Calculated properties

crystal & space group & functional & remark & ΔH_mix relative to TlS (I4/mcm) and InS (I4/mcm) [meV/atom] \\
\hline
Tl3InS4 & I422, #97 & r2SCAN & doubtful: the cell and its end members may not have kept one structure & 118.5 \\